compound & symmetry & theory & result \\
\hline
Fe$_{2}$VAl & P4/mmm & r²SCAN & field gradient Vzz (Fe) -1.43 ×10²¹ V/m²; field gradient's asymmetry (Fe) 0.00; field gradient Vzz (V) 1.62 ×10²¹ V/m²; field gradient's asymmetry (V) 0.00; quadrupole coupling size (V) 2.04 MHz; highest NQR line (V) 0.437 MHz \\
SrIrGa$_{3}$Al & Pmma & r²SCAN & field gradient Vzz (Sr) -4.59 ×10²¹ V/m²; field gradient's asymmetry (Sr) 0.75; quadrupole coupling size (Sr) 33.9 MHz; highest NQR line (Sr) 5.38 MHz; field gradient Vzz (Al) -7.39 ×10²¹ V/m²; field gradient's asymmetry (Al) 0.15 \\
Ba$_{2}$Cu$_{3}$AuSb$_{4}$ & P$\bar{4}$m2 & r²SCAN & field gradient Vzz (Ba) 1.42 ×10²¹ V/m²; field gradient's asymmetry (Ba) 0.54; quadrupole coupling size (Ba) 8.10 MHz; highest NQR line (Ba) 4.24 MHz \\
SrEuTiO$_{4}$ & I4mm & r²SCAN & field gradient Vzz (Sr) -5.01 ×10²¹ V/m²; field gradient's asymmetry (Sr) 0.00; quadrupole coupling size (Sr) 37.0 MHz; highest NQR line (Sr) 6.16 MHz; field gradient Vzz (Eu) -11.0 ×10²¹ V/m²; field gradient's asymmetry (Eu) 0.00 \\
Ba3GeI2 & Fddd & r²SCAN+rVV10 & field gradient Vzz (Ge) 1.25 ×10²¹ V/m²; field gradient's asymmetry (Ge) 0.10; quadrupole coupling size (Ge) 5.91 MHz; highest NQR line (Ge) 0.984 MHz \\
CsAgGa$_{2}$I$_{8}$ & P$\bar{3}$ & r²SCAN+rVV10 & field gradient Vzz (Cs) 0.29 ×10²¹ V/m²; field gradient's asymmetry (Cs) 0.00; quadrupole coupling size (Cs) 0.024 MHz; highest NQR line (Cs) 0.005 MHz; field gradient Vzz (Ag) -0.68 ×10²¹ V/m²; field gradient's asymmetry (Ag) 0.00 \\
InBF4 & Pmn21 & r²SCAN & field gradient Vzz (In) -3.43 ×10²¹ V/m²; field gradient's asymmetry (In) 0.56; quadrupole coupling size (In) 64.1 MHz; highest NQR line (In) 10.4 MHz; field gradient Vzz (B) 0.15 ×10²¹ V/m²; field gradient's asymmetry (B) 0.09 \\
matlockite-type BaBrF & P4/nmm & r²SCAN+rVV10 & field gradient Vzz (Ba) 3.27 ×10²¹ V/m²; field gradient's asymmetry (Ba) 0.00; quadrupole coupling size (Ba) 18.6 MHz; highest NQR line (Ba) 9.32 MHz; field gradient Vzz (Br) -1.72 ×10²¹ V/m²; field gradient's asymmetry (Br) 0.00 \\
Sr2AgSb2 & C2/m & r²SCAN+rVV10 & field gradient Vzz (Ag) 14.9 ×10²¹ V/m²; field gradient's asymmetry (Ag) 0.26 \\
CaMg$_{9}$Zn$_{3}$ & C2/m & r²SCAN & field gradient Vzz (Ca) -0.95 ×10²¹ V/m²; field gradient's asymmetry (Ca) 0.27; quadrupole coupling size (Ca) 0.934 MHz; highest NQR line (Ca) 0.199 MHz \\
YSc$_{4}$As$_{5}$ & Immm & r²SCAN & field gradient Vzz (Y) -2.55 ×10²¹ V/m²; field gradient's asymmetry (Y) 0.04 \\
Ra$_{2}$Cu(PO$_{4}$)$_{2}$ & C2/m & r²SCAN+U & field gradient Vzz (Ra) -11.7 ×10²¹ V/m²; field gradient's asymmetry (Ra) 0.52; field gradient Vzz (Cu) -8.77 ×10²¹ V/m²; field gradient's asymmetry (Cu) 0.03; quadrupole coupling size (Cu) 46.7 MHz; highest NQR line (Cu) 23.3 MHz \\
ScPd$_{2}$Au$_{2}$ & C2/m & r²SCAN & field gradient Vzz (Sc) -0.49 ×10²¹ V/m²; field gradient's asymmetry (Sc) 0.53; quadrupole coupling size (Sc) 2.63 MHz; highest NQR line (Sc) 0.547 MHz \\
Fr2RbVF6 & R-3m & r²SCAN+U & field gradient Vzz (Fr) 1.55 ×10²¹ V/m²; field gradient's asymmetry (Fr) 0.00; field gradient Vzz (Rb) -0.182 ×10²¹ V/m²; field gradient's asymmetry (Rb) 0.02; quadrupole coupling size (Rb) 0.588 MHz; highest NQR line (Rb) 0.294 MHz \\
InSn$_{2}$Se$_{4}$ & I$\bar{4}$2d & r²SCAN+rVV10 & field gradient Vzz (Se) -16.5 ×10²¹ V/m²; field gradient's asymmetry (Se) 0.53 \\
NbRuB$_{3}$ & Cmcm & r²SCAN & field gradient Vzz (Nb) 5.70 ×10²¹ V/m²; field gradient's asymmetry (Nb) 0.41; quadrupole coupling size (Nb) 44.1 MHz; highest NQR line (Nb) 7.25 MHz; field gradient Vzz (Ru) -4.67 ×10²¹ V/m²; field gradient's asymmetry (Ru) 0.86 \\